{"compound": "GeIrS (010)", "space_group": "P21/c, #14", "method": "r²SCAN+rVV10", "E_surf [J/m²]": 1.73}
{"compound": "Li2Ti5Mo3O20 (010)", "space_group": "Pnc2, #30", "method": "r2SCAN", "E_surf [J/m²]": 1.11}
{"compound": "Nb3C", "space_group": "Pmmn", "system": "(120) surface", "method": "r2SCAN", "E_surf [J/m²]": 2.72}
{"compound": "TlGe2Te3 (031)", "space_group": "Imm2, #44", "method": "r2SCAN", "remark": "perhaps lowered by a distortion", "E_surf [J/m²]": 0.21}
{"compound": "ordered ScGa0.5Al0.5 (111)", "space_group": "Fm-3m, #225", "method": "r²SCAN+rVV10", "E_surf [J/m²]": 1.52}
{"compound": "TbGaF4", "space_group": "Cm", "system": "(010) surface", "method": "r2SCAN", "E_surf [J/m²]": 0.34}
{"compound": "Sn3WO6", "space_group": "P21/m", "system": "(012) surface", "method": "r2SCAN", "E_surf [J/m²]": 0.28}
{"compound": "LaY3Rh3PtSbTe3 (10-11)", "space_group": "R3m, #160", "method": "r²SCAN+rVV10", "remark": "may be polar", "E_surf [J/m²]": 1.20}
{"compound": "LaRu2Sn2 (100)", "space_group": "P4/nmm, #129", "method": "r2SCAN", "E_surf [J/m²]": 1.20}
{"compound": "RbInAs4 (10-1)", "space_group": "C2, #5", "method": "r²SCAN+rVV10", "E_surf [J/m²]": 0.53}
{"compound": "Ca2SiO3(CN2)", "space_group": "P-62m", "system": "(10-11) surface", "method": "r2SCAN", "remark": "may be polar", "E_surf [J/m²]": 1.09}
{"compound": "NaCl-type SnSe (311)", "method": "r²SCAN+rVV10", "E_surf [J/m²]": 0.35}
{"compound": "LuNiZnGe2 (104)", "space_group": "I-4m2, #119", "system": "spin polarisation off", "method": "PBEsol", "E_surf [J/m²]": 1.10}
{"compound": "Li3Mn3Sn2 (010)", "space_group": "Cmmm, #65", "method": "r2SCAN", "E_surf [J/m²]": 0.83}
{"compound": "GaAl3As4", "space_group": "P-43m", "system": "(100) surface", "method": "r2SCAN", "E_surf [J/m²]": 1.22}
{"compound": "Ac2BiO2 (312)", "space_group": "Cmce, #64", "method": "r²SCAN+rVV10", "E_surf [J/m²]": 0.83}
{"compound": "Mo2Pt (112)", "space_group": "Cmcm, #63", "method": "r2SCAN", "E_surf [J/m²]": 2.45}
{"compound": "CsPbF3 (001)", "space_group": "P4mm, #99", "method": "r²SCAN+rVV10", "E_surf [J/m²]": 0.17}
{"compound": "LiAlCr4O8 (100)", "space_group": "F-43m, #216", "method": "r²SCAN+U", "remark": "may be polar", "E_surf [J/m²]": 1.49}
{"compound": "Be2GeO4", "space_group": "Pnma", "system": "(110) surface", "method": "r2SCAN", "E_surf [J/m²]": 1.00}
{"compound": "Pt6Sn2B (111)", "space_group": "Fm-3m, #225", "method": "r2SCAN", "remark": "perhaps lowered by a distortion", "E_surf [J/m²]": 0.71}
{"compound": "SbOF (210)", "space_group": "P21/c, #14", "method": "r²SCAN+rVV10", "E_surf [J/m²]": 0.27}
{"compound": "Cu2O(SO4)", "space_group": "C2/m, #12", "system": "(10-1) surface plane", "method": "r2SCAN", "E_surf [J/m²]": 0.29}
{"compound": "DyAlB4 (201)", "space_group": "Cmmm, #65", "method": "r2SCAN", "E_surf [J/m²]": 2.11}
{"compound": "CaGeSeO6 (10-12)", "space_group": "P-6c2, #188", "method": "r2SCAN", "remark": "may be polar", "E_surf [J/m²]": 1.02}
{"compound": "α-MnTe (10-11)", "space_group": "P63/mmc, #194", "method": "r²SCAN+rVV10", "E_surf [J/m²]": 0.65}
{"compound": "ordered MgIn0.25Ga0.75SbSe (001)", "space_group": "Pm, #6", "method": "r²SCAN+rVV10", "E_surf [J/m²]": 0.51}
{"compound": "CdV4O11", "space_group": "C2/m", "system": "(201) surface", "method": "r2SCAN", "E_surf [J/m²]": 0.48}
{"compound": "Li3CaHf12N16 (100)", "space_group": "Im-3m, #229", "method": "r2SCAN", "E_surf [J/m²]": 1.48}
{"compound": "Ag2ZnSiTe4 (102)", "space_group": "I-4, #82", "method": "r²SCAN+rVV10", "E_surf [J/m²]": 0.46}
{"compound": "HfTi2Nb4Mo (11-20)", "space_group": "R-3m, #166", "method": "r2SCAN", "E_surf [J/m²]": 2.10}
{"compound": "WMo6 (01-12)", "space_group": "R-3m, #166", "method": "r²SCAN+D4", "E_surf [J/m²]": 3.70}